Simulation summary

formula	space group	system	method	average fractional linewidth Γ/ω at room temperature from the ML-potential phonon BTE with a fictitious mass for one atomic species [%]	κ_C/(κ_P + κ_C) at room temperature (MLIP-based phonon BTE, mass substitution on one element) [%]	relative contribution of four-phonon processes to the scattering of heat-carrying modes at room temperature, from the Boltzmann transport equation with a machine-learned potential and one element's atomic mass modified [%]	phonon MFP at 50% κ_L accumulation at room temperature from the MLIP-based BTE with the atomic mass of one element modified [nm]
orthorhombic GdB2C	Pbam, No. 55	temperature: 300, mass of: Gd, mass: 45.0	Boltzmann equation in PET-OMat, on a structure that the potential relaxed and DFT didn't, with Gd's mass set to 45	0.42	0.71	1.9	79.6